Formula  Space group  Functional  Result  lab value
half-Heusler PtScSb  F-43m  a calculation of effective masses (r²SCAN on HSE06+D3's structure, without spin-orbit coupling)  mh* along the lightest direction 0.37 mₑ; largest principal effective mass of holes 0.37 mₑ; VB1–VB2 splitting at the VBM 0.00 eV; minimum energy separation to the next conduction band for states near the CBM 0.78 eV; minimum splitting between the top two valence bands near the VBM 0.00 eV  -
dolomite-type SrSnB₂O₆  -  a calculation of effective masses (r²SCAN on HSE06's structure, without spin-orbit coupling)  mh* along the lightest direction 2.89 mₑ; largest principal effective mass of holes 9.30 mₑ; VB1–VB2 splitting at the VBM 0.34 eV; minimum energy separation to the next conduction band for states near the CBM 2.58 eV; minimum splitting between the top two valence bands near the VBM 0.08 eV  -
LiKO  Cmce  a calculation of effective masses (r²SCAN on HSE06's structure, without spin-orbit coupling)  mh* along the lightest direction 2.45 mₑ; VB1–VB2 splitting at the VBM 0.01 eV; minimum energy separation to the next conduction band for states near the CBM 1.27 eV; minimum splitting between the top two valence bands near the VBM 0.00 eV  -
Al₂In₂Sb₂O₇  P-3m1  a calculation of effective masses (r²SCAN on HSE06's structure, without spin-orbit coupling)  mh* along the lightest direction 4.64 mₑ; largest principal effective mass of holes 18.33 mₑ; VB1–VB2 splitting at the VBM 0.00 eV; minimum energy separation to the next conduction band for states near the CBM 0.79 eV; minimum splitting between the top two valence bands near the VBM 0.00 eV  -
PbLaSbO6  P312  a calculation of effective masses (r²SCAN on HSE06's structure, without spin-orbit coupling)  mh* along the lightest direction 4.00 mₑ; largest principal effective mass of holes 5.37 mₑ; VB1–VB2 splitting at the VBM 0.12 eV; minimum energy separation to the next conduction band for states near the CBM 2.26 eV; minimum splitting between the top two valence bands near the VBM 0.00 eV  -
NbBiBa₂O₆  R-3  a calculation of effective masses (r²SCAN on HSE06's structure, without spin-orbit coupling)  mh* along the lightest direction 0.38 mₑ; largest principal effective mass of holes 0.54 mₑ; VB1–VB2 splitting at the VBM 1.99 eV; minimum energy separation to the next conduction band for states near the CBM 0.30 eV; minimum splitting between the top two valence bands near the VBM 1.55 eV  -
In₄Cd₅Ag₂Se₁₂  P2₁  r²SCAN+rVV10  mh* along the lightest direction 1.37 mₑ; largest principal effective mass of holes 2.22 mₑ; m*_DOS,h 1.77 mₑ; VB1–VB2 splitting at the VBM 0.03 eV; minimum splitting between the top two valence bands near the VBM 0.01 eV; splitting between the spin-up and spin-down valence band maxima 0.00 eV  -
cubic lead hafnate  -  a calculation of effective masses (r²SCAN on HSE06's structure, without spin-orbit coupling)  mh* along the lightest direction 1.40 mₑ; largest principal effective mass of holes 1.40 mₑ; VB1–VB2 splitting at the VBM 0.46 eV; minimum energy separation to the next conduction band for states near the CBM 1.84 eV; minimum splitting between the top two valence bands near the VBM 0.00 eV  -
K2Al2Sb2O7  P-3m1  a calculation of effective masses (r²SCAN on HSE06's structure, without spin-orbit coupling)  mh* along the lightest direction 1.58 mₑ; largest principal effective mass of holes 7.88 mₑ; VB1–VB2 splitting at the VBM 0.45 eV; minimum energy separation to the next conduction band for states near the CBM 1.30 eV; minimum splitting between the top two valence bands near the VBM 0.23 eV  -
InTe  R-3m  a calculation of effective masses (r²SCAN on HSE06's structure, without spin-orbit coupling)  mh* along the lightest direction 0.165 mₑ; largest principal effective mass of holes 1.591 mₑ; VB1–VB2 splitting at the VBM 0.92 eV; averaged effective mass of the heavier carrier type (electron or hole) 0.41 mₑ  InTe (tetragonal, I4/mcm): hole mass 0.26 m_e
SnGeO₃  R-3  a calculation of effective masses (r²SCAN on HSE06's structure, without spin-orbit coupling)  mh* along the lightest direction 0.34 mₑ; largest principal effective mass of holes 1.23 mₑ; VB1–VB2 splitting at the VBM 2.02 eV; minimum energy separation to the next conduction band for states near the CBM 0.51 eV; minimum splitting between the top two valence bands near the VBM 1.82 eV; magnitude of the exchange splitting of the conduction band edge 0.00 eV  -
akimotoite (MgSiO3)  R-3  a calculation of effective masses (r²SCAN on HSE06's structure, without spin-orbit coupling)  mh* along the lightest direction 2.42 mₑ; largest principal effective mass of holes 6.36 mₑ; VB1–VB2 splitting at the VBM 0.15 eV; minimum energy separation to the next conduction band for states near the CBM 3.44 eV; minimum splitting between the top two valence bands near the VBM 0.01 eV  -
zinc silicon arsenide (ZnSiAs₂)  P-42c  a calculation of effective masses (r²SCAN on HSE06's structure, without spin-orbit coupling)  mh* along the lightest direction 0.24 mₑ; largest principal effective mass of holes 0.42 mₑ; VB1–VB2 splitting at the VBM 0.18 eV; minimum energy separation to the next conduction band for states near the CBM 0.90 eV; minimum splitting between the top two valence bands near the VBM 0.12 eV; magnitude of the exchange splitting of the conduction band edge 0.00 eV  -
GaAcO₃  Cmcm  a calculation of effective masses (r²SCAN on HSE06's structure, without spin-orbit coupling)  mh* along the lightest direction 0.73 mₑ; VB1–VB2 splitting at the VBM 0.34 eV; minimum energy separation to the next conduction band for states near the CBM 2.17 eV; minimum splitting between the top two valence bands near the VBM 0.00 eV  -
Ga₃SbSe₂Br₂  Imm2  a calculation of effective masses (r²SCAN on HSE06+D3's structure, without spin-orbit coupling)  mh* along the lightest direction 0.12 mₑ; VB1–VB2 splitting at the VBM 1.01 eV; minimum energy separation to the next conduction band for states near the CBM 0.75 eV; minimum splitting between the top two valence bands near the VBM 0.66 eV  -
Al₃MgTe₄I  P3m1  r²SCAN+rVV10  mh* along the lightest direction 1.29 mₑ; largest principal effective mass of holes 5.26 mₑ; m*_DOS,h 3.09 mₑ; VB1–VB2 splitting at the VBM 0.00 eV; minimum splitting between the top two valence bands near the VBM 0.00 eV; splitting between the spin-up and spin-down valence band maxima 0.00 eV  -
zirconium diselenide (ZrSe₂)  P-3m1  a calculation of effective masses (r²SCAN on HSE06+D3's structure, without spin-orbit coupling)  mh* along the lightest direction 0.16 mₑ; largest principal effective mass of holes 1.42 mₑ; VB1–VB2 splitting at the VBM 0.23 eV; minimum energy separation to the next conduction band for states near the CBM 2.35 eV; minimum splitting between the top two valence bands near the VBM 0.14 eV; larger of mean me* and mean mh* at the r²SCAN level 0.49 mₑ  -
Ga₁₃Cu₉S₂₄  P-4  a calculation of effective masses (r²SCAN on HSE06+D3's structure, without spin-orbit coupling)  mh* along the lightest direction 1.89 mₑ; largest principal effective mass of holes 11.51 mₑ; VB1–VB2 splitting at the VBM 0.08 eV; minimum energy separation to the next conduction band for states near the CBM 0.35 eV; minimum splitting between the top two valence bands near the VBM 0.02 eV; magnitude of the exchange splitting of the conduction band edge 0.00 eV  -
GaTeCl  P3m1  a calculation of effective masses (r²SCAN on HSE06+D3's structure, without spin-orbit coupling)  mh* along the lightest direction 0.47 mₑ; largest principal effective mass of holes 3.82 mₑ; VB1–VB2 splitting at the VBM 0.00 eV; minimum energy separation to the next conduction band for states near the CBM 1.43 eV; minimum splitting between the top two valence bands near the VBM 0.00 eV  -
molybdenum(VI) oxide (MoO₃)  Cm  r²SCAN+D4  mh* along the lightest direction 0.89 mₑ; VB1–VB2 splitting at the VBM 0.85 eV; mean conduction-band effective mass parallel to the layers 0.57 mₑ  -
scandium(III) selenide (Sc₂Se₃)  C2/m  a calculation of effective masses (r²SCAN on HSE06+D3's structure, without spin-orbit coupling)  mh* along the lightest direction 0.35 mₑ; largest principal effective mass of holes 0.56 mₑ; VB1–VB2 splitting at the VBM 0.03 eV; minimum energy separation to the next conduction band for states near the CBM 0.66 eV; minimum splitting between the top two valence bands near the VBM 0.00 eV; larger of mean me* and mean mh* at the r²SCAN level 0.46 mₑ  -
Ga₂PbO₄  Ama2  a calculation of effective masses (r²SCAN on HSE06's structure, without spin-orbit coupling)  mh* along the lightest direction 1.33 mₑ; largest principal effective mass of holes 20.78 mₑ; VB1–VB2 splitting at the VBM 0.50 eV; minimum energy separation to the next conduction band for states near the CBM 0.43 eV; minimum splitting between the top two valence bands near the VBM 0.21 eV  -